Within r2SCAN+U, Tl2NiCrF6 (space group #139) is found to have a mean spins with what they induce (Ni) of 2 μB and a mean spins with what they induce (Cr) of 4 μB.
Within r2SCAN shifted to the HSE06 gap, Na5LuW4O16 (space group #88) is found to have an onset of direct absorption at 1 per μm of 6.21 eV, a computed onset above band gap of 0.11 eV, an onset of direct absorption at 10 per μm of 6.35 eV, a direct absorption at 589 nm of 0.00 per μm and an efficiency of an ideal solar cell 0.5 μm thick by direct absorption of 0.0 %.
C14H10ClN3O3S (space group #2) was studied in r2SCAN+rVV10, where its energy above hull equals 353 meV/atom, its cohesive energy equals 5.06 eV/atom and its density equals 1.61 g/cm³.
ZnZr6N4 (space group #63) was studied in r2SCAN meta-GGA, where its colour CIELAB (L*) equals 78, its colour CIELAB (a*) equals 1, its colour CIELAB (b*) equals 3 and its colour CIELAB (C*) equals 3.